Calculated properties

* LaAuSb₂ (space group P4/nmm, #129): rev-vdW-DF2 ρ_calc 9.23 g cm⁻³, ΔE vs. competing phases 26 meV/atom, total DOS at the Fermi energy 0.42 per eV per atom
* La4N2Cl (space group R-3m): r2SCAN+rVV10 ρ_calc 6.21 g cm⁻³, ΔE vs. competing phases 24 meV/atom, cohesive energy 5.50 eV atom⁻¹, total DOS at the Fermi energy 0.46 per eV per atom
* YU2O6 (space group Immm): r²SCAN ρ_calc 9.42 g cm⁻³, ΔE vs. competing phases 3 meV/atom, cohesive energy 7.32 eV atom⁻¹
* SiSe (silicon monoselenide) (space group Pnma, #62): r2SCAN+rVV10 ρ_calc 4.03 g cm⁻³, ΔE vs. competing phases 405 meV/atom, cohesive energy 3.73 eV atom⁻¹